Simulation summary

formula, space group, system, functional, remark, result
gas-phase EI fragmentation pathway W(O)H + e⁻ → WH + O⁺ + 2e⁻, -, -, PBE0-D3(BJ)//ωB97X-D3(BJ), not checked against measurements, 0 K thermochemical limit for the reaction 20.74 eV
"amorphous mixed oxide of indium, gallium and zinc in the atomic proportions 1:2:1", -, "O atom (bonded to 1 Ga and 2 Zn; 2.12 Å from the defect) at an O vacancy (charge +2; the missing O was bonded to 1 In and 2 Ga; nearest metals In at 1.8 Å, Ga at 2.1 Å, Ga at 2.9 Å, Zn at 3.2 Å and Ga at 3.3 Å)", r²SCAN, "not checked against measurements; a learned potential made the glass; without the cell's charged background, about 0.2 eV higher per unit of positive charge; with the core hole its sign may differ", initial-state O 1s core-level shift (CLS) from the mean O binding energy in the defect-free film 0.29 eV; initial-state chemical shift of the O 1s XPS binding energy from the same atom's defect-free value 0.69 eV
aqueous cleavage of the B-O bond of B(OH)2-OSi(OH)3 (a cluster model of borosilicate glass) by F⁻ with NH4⁺, -, "reactants plus 3 explicit H2O, preformed etchant complex conc. 1 M, associative mechanism", ωB97M-V/C-PCM//B3LYP-D4, this method missed its lab check, "Gibbs energy of activation at 25 °C taken as the largest increase from the reactants or any preceding minimum 59.3 kJ/mol; log₁₀(k_TST/s⁻¹) per bond (25 °C, [preassociated etchant] = 1 M) 2.4"
AlN, P63mc, "ordered alloy with C on 1 of 8 Al sites, wurtzite structure, neutral Al7CN8 cell of symmetry P3m1, in tension along [0001], other stresses relaxed", r²SCAN, "run without spin, though a magnetic state lies lower at the highest stress", lateral strain ε_lat normal to the plane containing the load axis and [2-1-10] at 1% longitudinal tensile strain -0.2 %; lateral strain ε_lat normal to the plane containing the load axis and [2-1-10] at 2.5% longitudinal tensile strain -0.5 %; lateral strain ε_lat normal to the plane containing the load axis and [2-1-10] at 5% longitudinal tensile strain -0.8 %; lateral strain ε_lat normal to the plane containing the load axis and [2-1-10] at 6.2% longitudinal tensile strain -1.0 %; lateral strain ε_lat normal to the plane containing the load axis and [2-1-10] at 7.5% longitudinal tensile strain -1.2 %; lateral strain ε_lat normal to the plane containing the load axis and [2-1-10] at 8.1% longitudinal tensile strain -1.2 %
a-SiO2 with a surface OH coverage of 4.1 per nm², -, "reaction O-H* + Hf(OtBu)4 → O-Hf(OtBu)3* + tBuOH (Hf(OtBu)4 = tetrakis(tert-butoxo)hafnium) at a full inhibitor layer of acetic acid (bound by AcOH + OH* → C2H3O2* + H2O; 3.4 per nm²), less one molecule per cell,, supercell area 1.45 nm², p_gas = 10 Pa", transition-state theory on HSE06-D3(BJ)//r2SCAN+rVV10, not checked against measurements; an unconfirmed saddle; one patch of a glass that a learned potential made; the slab has a lower form; with estimated vibrations, "Arrhenius activation energy of the reaction from the adsorbed state at 250 °C 0.36 eV; log10[k(250 °C)/s⁻¹] for the adsorbed precursor state reacting 9.6; log kb (base 10, backward reaction, s⁻¹) at 250 °C 7.9; log10 of the reactive sticking probability at 250 °C -3.4"
Sn_2/MgO(100) (clean surface), -, "lowest-energy structure found, unreacted with the surface", rev-vdW-DF2, the same calculation in r2SCAN+rVV10 missed its lab check, "Eb = [n E_adatom/slab − E_cluster/slab − (n − 1) E_slab]/n 0.95 eV; adatom detachment energy (one atom, final state an isolated adatom) 1.90 eV"
aqueous [Mo(OH)4(H2O)2], -, "distorted octahedral, triplet", B3LYP-D4/C-PCM with no outer waters, -, length of the O–H bond to the most positive H atom 0.972 Å; zero-point energy (ZPE) 265.1 kJ/mol; Mo coordination number 6
V_O near the a-SiO2/a-InGaZnO4 interface, -, "z = 0.1 Å into a-SiO2 (z = 0 at interface 2), bonding neighbors: 2 In, 1 Si", HSE, one site in one model; a metastable level; this method missed its lab check; includes rebonding, optical (vertical) transition level ε_opt(+1→0) with respect to the valence band maximum of amorphous InGaZnO4 3.45 eV; E_relax after vertical transition (+1 → 0) 2.12 eV; optical (vertical) transition level ε_opt(0→+1) with respect to the valence band maximum of amorphous InGaZnO4 0.09 eV; E_relax after vertical transition (0 → +1) 1.23 eV; mass-weighted displacement ΔQ between charge states +1 and 0 19.0 amu^½ Å
clean Ru(0001), -, "(2,4-dimethylpentadienyl)(ethylcyclopentadienyl)ruthenium adsorbed on a full inhibitor layer of acetylacetone (enol) (bound by Hacac → C5H7O2* + ½ H2; 2.5 per nm²), slab cell with a surface area of 1.57 nm²", transition-state theory on r2SCAN+rVV10, not checked against measurements; with estimated vibrations, Arrhenius desorption activation energy of the intact molecule at 250 °C 0.87 eV; log10(A_des / s⁻¹) for molecular desorption at 250 °C 18.9; base-10 logarithm of the rate constant for desorption of the intact molecule in s⁻¹ at 150 °C 8.5; base-10 logarithm of the rate constant for desorption of the intact molecule in s⁻¹ at 250 °C 10.5; base-10 logarithm of the rate constant for desorption of the intact molecule in s⁻¹ at 350 °C 11.8
"polar orthorhombic (Pca2_1) HfO2, Al on 12.5% of cation sites, Ti on 6.25% of cation sites, compensating O vacancies on 3.12% of O sites", -, "mechanically free, single Hf26Al4Ti2O62 SQS, monodomain, long axis as 1, polarization as 3, sign of P taken from the fluorite reference", DFT-LDA, not checked against measurements, C44 67 GPa; C55 46 GPa; C66 93 GPa
the gas-phase reaction SiMe3(NHSiMe3) → SiMe2(NHSiMe3) + Me, -, -, a collision-limit estimate on PBE0-D3(BJ), not checked against measurements, log10 of an upper bound on the high-pressure rate constant in s⁻¹ at 200 °C -22.0; log10 of an upper bound on the high-pressure rate constant in s⁻¹ at 300 °C -14.9; log10 of an upper bound on the high-pressure rate constant in s⁻¹ at 400 °C -9.9
monoclinic (P21/c) HfO2, -, "clamped to the polar phase's (001) plane at -2% biaxial strain, in its own lowest orientation", r2SCAN+rVV10, -, mean Born effective charge on Hf atoms 5.15 e; mean Born effective charge on O atoms -2.58 e
gas-phase reaction RuCp2 + Si(OH)3(Si(OH)3) → Ru(Si(OH)3)Cp + Si(OH)3(cyclo[CHCHCHCHCH]), -, "second reactant: a molecular model of an oxygen vacancy, which is an Si-Si bond; surface modeled: silica", ωB97X-D3(BJ), -, "bond length r(Ru–C) (reactant 1, reacting bond) 2.17 Å; Mayer bond order (MBO) of the reactive Ru–C bond in the first reactant 2.44; Hirshfeld atomic charge on ruthenium in reactant 1 0.30 e; reacting Si–Si bond distance in reactant 2 2.32 Å; Si-Si Mayer bond order (reacting bond, second reactant) 0.88; Hirshfeld charge of the reacting Si atom in the second reactant 0.42 e"
PtAl, P213, "free-standing 1.03 nm thick (110) film, 18 atomic layers, both faces Al-terminated and cut 0.65 Å above the next Al/Pt layer, 300 K, current along [001]", RPBE on rescaled r2SCAN geometries, not checked against measurements, G_ball/W 4.97 G₀/nm; ballistic conductance per unit cross-sectional area 0.367 ×10¹⁵ S/m²; ballistic conductance per area normalized to the bulk value 1.58; σ/σ_bulk (same constant τ) 1.25
nickel disilicide, "Fm-3m, #225", "1/2[1-10](111) slip, glide plane in the 1.55 Å interlayer gap", r²SCAN, not checked against measurements, "unstable stacking-fault energy, relaxed only along the normal 1018 mJ/m²; normalised shear displacement at the peak of the γ-line, out-of-plane relaxation only 0.5; theoretical shear strength from the maximum slope of the γ-surface slip path, with relaxation only perpendicular to the slip plane 12.82 GPa"
P42/nmc tetragonal Hf0.5Zr0.5O2 containing 6.25% silicon on the metal sites, -, "on a (111) polar-phase template at +2% epitaxial strain, in its own energetically favored orientation, one Hf15Zr15Si2O64 quasirandom configuration", r²SCAN, "not checked against measurements; the tetragonal cell is distorted, and is tetragonal only on average", mean electronic dielectric constant 4.74
silicon–bromine bond scission in SiH3-Br on reaction with OH⁻ under aqueous conditions, -, "direct reaction in 1 M etchant without forming an adduct, 3 extra explicit solvent waters", ωB97M-V/SMD//B3LYP-D4, "this method missed its lab check; no saddle was found, so a constrained structure stands in for it", "electronic energy of the transition state relative to the separated reactants (Si-O forms, Si-Br breaks and H transfer) -17.7 kJ/mol"
gaseous SiCl4(NMe3), -, -, PBE0-D3(BJ), -, "magnitude of the dipole moment 1.49 D; E(HOMO) -6.45 eV; theoretical HOMO/LUMO gap, ΔEH-L 5.66 eV; E_ZPE 338.5 kJ/mol; S° at T = 298 K 476 J/(mol K); harmonic wavenumber of the strongest infrared band 621 cm^-1"
Al-terminated Al3Ta(110) with subsurface interstitial P, -, "1.4 phosphorus atoms per nm², in the most stable of the sites lying 2.15 to 5 Å under the surface", RPBE on rescaled rev-vdW-DF2 geometries, "the same calculation in rev-vdW-DF2 missed its lab check on pure metals; metastable, as a structure with a displaced host atom lies over 1 eV lower", ΔE_abs for PH3(g) → P(abs) + 3/2 H2(g) (negative if exothermic) 3.78 eV; energy relative to adsorbed P 4.35 eV
gaseous Ga(C2H7N)H3 (C2H7N has SMILES CNC), -, "from the crystal with space group C2/c, 4 formula units per primitive cell", rev-vdW-DF2, -, permanent electric dipole moment (μ) 4.85 D; smallest harmonic vibrational wavenumber ν̃_min 98 cm^-1; average Ga–N bond length 2.144 Å
"amorphous mixed oxide of indium, gallium and zinc in the atomic proportions 1:1:2", -, O atom (of those within 4 Å) whose 1s level changes most at an O vacancy holding one H (charge -1; with two electrons trapped on metals), LAK ΔSCF on r2SCAN geometries, not checked against measurements; a learned potential made the glass; most sites may ionize in a larger cell; most sites include a lasting rearrangement of the glass; most sites are probably less stable than at charge +1, dispersion (1 s.d.) of oxygen 1s core-level shifts among 13 sites 0.67 eV
β-Si3N4(0001) with 6.0 NH2 and 6.0 NH per nm², -, "C atom (in C5H7O2, which has no bond to the surface; bonded to O and 2 C; one of 2 alike) of reacted acetylacetone (enol) (split into C5H7O2 (with no bond to the surface) and H (on N)), coverage 0.67 per nm²", HSE06 ΔSCF on r2SCAN+rVV10 geometries, "its lab check passed, but had no case like this; other products may be lower", "C 1s core ionization energy (relative to the vacuum level of the surface with no adsorbate, calibrated using one experimental peak) 290.62 eV"
Mo(110) (clean) vs. a-SiO2 (4.1 OH nm⁻²), -, "initial uptake of triethylaluminium after the inhibitor (dimethylamino)trimethylsilane (100 Pa; a full layer wherever it stays), p_precursor = 10 Pa", transition-state theory on optB88-vdW//r2SCAN+rVV10 (no better than guessing on published processes), "r2SCAN+rVV10 missed its lab check on sticking probabilities; first steps on ideal surfaces, not a film's selectivity; one patch of a glass that a learned potential made; the limits are for a further step that takes 1 s or no time; the slab has a lower form; this approach missed its lab check on selectivity; uptake on Mo(110) may be too high; uptake on SiO2 may be too high", "minimum log10 ratio of the uptake rate on Mo(110) to that on SiO2 at 250 °C 13.4; orders of magnitude by which uptake on Mo(110) is faster than on SiO2 at 250 °C, upper limit 16.2"
H-terminated Ge(110), -, "reaction Ge2H6(g) + H* → GeH3* + GeH4(g) (exchange with a surface group; the molecule's Ge atom gives one of its own H atoms to the leaving group, and takes the surface's) at a surface Ge atom, lateral cell area of 1.36 nm²", transition-state theory on r2SCAN+rVV10, not checked against measurements, "log10 of the rate in s⁻¹ per unoccupied site for gas-phase reactant at 1 Torr crossing the barrier at 300 °C -8.3; log10 of the rate in s⁻¹ per unoccupied site for gas-phase reactant at 1 Torr crossing the barrier at 400 °C -6.5; log10 of the rate in s⁻¹ per unoccupied site for gas-phase reactant at 1 Torr crossing the barrier at 500 °C -5.2; log10 k (s⁻¹) for barrier crossing from the adsorbed state, 300 °C 0.4; log10 k (s⁻¹) for barrier crossing from the adsorbed state, 400 °C 2.3; log10 k (s⁻¹) for barrier crossing from the adsorbed state, 500 °C 3.7"
Bi7Cu4S12 (bismuth copper sulfide), "C2/m, #12", "structure optimized with r2SCAN, axes chosen so that a > c > b", LAK + Boltzmann transport with a constant mean free path, the same calculation in r2SCAN missed its lab check; so anisotropic that a polycrystal's value can lie far from the mean, single-band carrier concentration at 295 K from the absolute value of the mean RH 0.0553 ×10²² cm⁻³; Hall mobility μH at 295 K per nanometer of mean free path 12.9 cm2/V·s
bare α-MoO3(010), -, "ligand transfer O* + SF4 → O-SF3* + F*, which hands F to a top Mo atom (originally bonded to 6 O), 1.29 nm² cell", ωB97M-V//r2SCAN+rVV10, not checked against measurements; a lower path may exist; the slab may be too thin, "Ea from the adsorbed state 0.97 eV; energy of the transition state relative to the isolated reactants 0.62 eV; activation barrier in the reverse direction 0.07 eV; overall barrier height, max(Ej − Ei) for state j after state i 0.97 eV"
the gas-phase reaction Rh(MeCp)(cod) → Rh(MeCp) + cod, -, "cod: 1,5-cyclooctadiene", a collision-limit estimate on PBE0-D3(BJ), not checked against measurements, log10 of an upper bound on the high-pressure rate constant in s⁻¹ at 200 °C -18.1; log10 of an upper bound on the high-pressure rate constant in s⁻¹ at 300 °C -11.2; log10 of an upper bound on the high-pressure rate constant in s⁻¹ at 400 °C -6.4
the gas-phase ion-pair formation e⁻ + GaF2Br → GaF2⁺ + Br⁻ + e⁻, -, -, CCSD(T)//ωB97X-D3(BJ), not checked against measurements, 0 K thermochemical limit for the reaction 9.57 eV
"Ba-doped m-Hf0.5Zr0.5O2 (P21/c), 9.38 cat% Ba, with 4.69% compensating O vacancies", -, "zero pressure, one Zr15Hf14Ba3O61 SQS", HSE, -, "tr(ε^S)/3 (static, relative) 19.7; lowest principal clamped static permittivity ε^S 16.9; intermediate principal static dielectric constant at constant strain 20.8; largest principal static εr at constant strain 21.5"
CF3C(O)CC(CF3)O(ads) → CF2C(O)CC(CF3)O(ads) + F(ads) on Al-terminated θ-phase CuAl2(001), -, -, RPBE//rev-vdW-DF2, -, "forward barrier Ea,fwd, referenced to the adsorbed reactant 0.12 eV"
rock-salt niobium(IV) carbide, -, crystal structure from r2SCAN, r²SCAN, -, average Fermi velocity 8.58 ×10⁵ m/s
isolated neutral Mo–Te diatomic system, -, "lowest state found, E(AB) − E(A) − E(B)", scalar-relativistic Hartree-Fock, not checked against measurements, interatomic potential at 1.4 Å 56.89 eV; interatomic potential at 1.5 Å 38.63 eV; interatomic potential at 1.6 Å 26.41 eV; interatomic potential at 1.8 Å 11.66 eV; interatomic potential at 2 Å 4.528 eV; interatomic potential at 2.2 Å 1.236 eV